* NaBa$_{2}$CuO$_{4}$ [P4/mmm]: r²SCAN heat of formation -1.99 eV/atom
* TmPdZn [Pnma]: r²SCAN heat of formation -0.82 eV/atom
* Ag2TeCl6 [R-3]: r2SCAN+rVV10 heat of formation -0.72 eV/atom
* RbAgCuCl$_{5}$ [C2/c]: r2SCAN+U+rVV10 heat of formation -1.01 eV/atom
* Pt [R-3m]: r²SCAN heat of formation 0.04 eV/atom
* Sc$_{4}$PdZn$_{2}$Al [R-3m]: r²SCAN heat of formation -0.55 eV/atom
* Bi2TaO5F [Pca21]: r²SCAN heat of formation -2.27 eV/atom
* C$_{2}$H$_{13}$B$_{11}$KNO [C2/m]: r2SCAN+rVV10 heat of formation -0.32 eV/atom
* Cu$_{3}$Al$_{14}$Se$_{24}$ [Cm]: r²SCAN heat of formation -0.83 eV/atom
* Mn$_{4}$GeS$_{8}$ [F222]: r²SCAN heat of formation -0.73 eV/atom
* Mg$_{14}$ZnFeO$_{16}$ [Pmmm]: r2SCAN+U heat of formation -2.85 eV/atom
* Ta$_{8}$Pt [I4/mmm]: r²SCAN heat of formation -0.22 eV/atom
* CmPd$_{3}$ [Pm-3m]: r²SCAN heat of formation -0.83 eV/atom
* Y4ScZn5 [P4/mmm]: r²SCAN heat of formation -0.38 eV/atom
* Ta$_{2}$Mn$_{3}$Ge [P6$_{3}$/mmc]: r²SCAN heat of formation -0.22 eV/atom
* Ca$_{2}$Zn$_{3}$Al$_{6}$ [P-62m]: r²SCAN heat of formation -0.27 eV/atom
* Rb$_{3}$LaP$_{2}$S$_{8}$ [P2$_{1}$]: r2SCAN+rVV10 heat of formation -1.30 eV/atom
* CrMnB [Fddd]: r²SCAN heat of formation -0.25 eV/atom
* CsYZnBr$_{6}$ [P312]: r2SCAN+rVV10 heat of formation -1.71 eV/atom
* USeI [Pmmn]: r2SCAN+rVV10 heat of formation -1.38 eV/atom
* CoLiCs2O4 [Fddd, No. 70]: r2SCAN+U heat of formation -1.39 eV/atom
* K$_{3}$GdP$_{2}$ [Ibam]: r2SCAN+rVV10 heat of formation -0.78 eV/atom
* NaCuMnSe3 [P21/m]: r²SCAN heat of formation -0.73 eV/atom
* RbPmTe$_{4}$ [P4/nbm]: r2SCAN+rVV10 heat of formation -1.14 eV/atom
* K$_{3}$UO$_{4}$ [P2/c]: r2SCAN+U heat of formation -2.59 eV/atom
* NiPd [Cmcm]: r²SCAN heat of formation 0.07 eV/atom
* Ba3InGaSn2 [Imm2]: r²SCAN heat of formation -0.74 eV/atom
* K$_{2}$NaVOF$_{5}$ [I4mm]: r2SCAN+U heat of formation -3.06 eV/atom
* C$_{12}$H$_{9}$FOS$_{2}$ [P2$_{1}$]: r2SCAN+rVV10 heat of formation -0.13 eV/atom
* BiInMoO$_{6}$ [P-31c]: r²SCAN heat of formation -1.74 eV/atom
* LiPtIO$_{6}$ [P-31c]: r²SCAN heat of formation -0.75 eV/atom
* K$_{2}$CdSnCl$_{6}$ [R3]: r2SCAN+rVV10 heat of formation -1.70 eV/atom